{"compound": "tetragonal ZrTi2V2N5(110) surface", "space_group": "No. 139", "system": "6.4 Å film", "method": "r2SCAN+rVV10", "magnetization M [μB/atom]": 0.33}
{"compound": "schreibersite (Fe2NiP)", "system": "(100) slab, 8.9 Å film", "method": "r2SCAN", "N(E) within ~0.2 eV of E_F [states/eV per atom]": 0.614, "spin polarization near E_F [%]": -37.86, "maximum local spin moment [μ_B]": 3.038}
{"compound": "CrCo2", "space_group": "Cmcm", "system": "(001) surface, 9.8 Å film", "method": "PBEsol", "remark": "doubtful", "surface energy σ [J m⁻²]": 3.12}
{"compound": "orthorhombic TiCoCu2", "space_group": "No. 69", "method": "SevenNet-l3i5 (machine-learned potential)", "volume per atom [Å3/atom]": 12.3}
{"compound": "monoclinic Ca6SeTe5(010) surface", "space_group": "No. 12", "system": "13.2 Å film", "method": "HSE06", "electron affinity [eV]": 2.65}
{"compound": "tetragonal LaPdAuSn2", "space_group": "No. 129", "method": "r2SCAN+SOC", "remark": "doubtful: it includes the strain energy of another functional's geometry", "heat of formation [eV atom⁻¹]": -0.80}
{"compound": "orthorhombic Sc2PdCuAl4", "space_group": "No. 38", "system": "scandium-site titanium (next to 10 Al and 3 Cu), 1 in 8", "method": "PBEsol", "N(E) within ~0.4 eV of E_F [states/eV per atom]": 0.403}
{"compound": "cubic VNi2Ga(110) surface", "space_group": "No. 225", "system": "6.1 Å film", "method": "HSE06", "electron work function [eV]": 4.53}
{"compound": "rocksalt niobium monocarbide", "system": "niobium-site indium, 1 in 16", "method": "r2SCAN", "ΔE_sub [eV]": 5.20}
{"compound": "CaZnAl", "system": "(100) film, about 9 Å thick (on the ordered crystal's own axes), with Ga for the outermost Al", "method": "HSE06", "electron work function [eV]": 3.71}
{"compound": "monoclinic Hf5TiN5", "space_group": "No. 12", "system": "neutral nitrogen-site vacancy (site 3 of 3), 33-atom cell, from the pure elements", "method": "BEEF-vdW", "remark": "doubtful: it includes the strain energy of another functional's geometry", "defect formation enthalpy ΔH_f [eV]": 3.45}
{"compound": "ZrTiSi", "space_group": "P4/nmm", "system": "(100) surface, 7.5 Å film", "method": "WC", "electron work function [eV]": 3.26}
{"compound": "MgTiIrGa", "space_group": "F-43m", "system": "Nb substituting for Ti, 1 in 16", "method": "PBEsol", "ΔE_sub [eV]": 1.40}
{"compound": "rhombohedral Zr4Co7Ge3Si3", "space_group": "No. 160", "system": "neutral cobalt-site vacancy (12-fold site), 34-atom cell", "method": "r2SCAN", "remark": "doubtful: the average over energy may be far from the value at the Fermi level itself, and can even change the other way", "N(E) within ~0.4 eV of E_F [states/eV per atom]": 0.475}
{"compound": "tetragonal Ga3NP2(100) surface", "space_group": "No. 119", "system": "7.3 Å film", "method": "SCAN", "IP [eV]": 5.27}
{"compound": "tetragonal BaAg2Zn2(100) surface", "space_group": "No. 139", "system": "9.4 Å film", "method": "r2SCAN", "surface energy σ [J m⁻²]": 0.69}